Formula & Space group & Case & Method & Phonon thermal conductivity in the a direction inside one 100 nm grain [W m-1 K-1] & Phonon thermal conductivity in the b direction inside one 100 nm grain [W m-1 K-1] & κL ∥ c (within one 100 nm grain) [W m-1 K-1] \\
\hline
Ba2MgGa2P4 & C2/m & T = 300 K & r²SCAN & 0.97 & 2.1 & 0.90 \\
Cs2Se3 & Cmc2_1 & T = 300 K & r²SCAN+rVV10 & 0.49 & 0.51 & 0.37 \\
Rb3Sc3ThTe8 & R-3m & T = 300 K & r²SCAN+rVV10 & 1.3 & 1.3 & 0.84 \\
La2FeGeO6 & P-1 & at 300 K & r²SCAN+U & 2.3 & 2.2 & 2.0 \\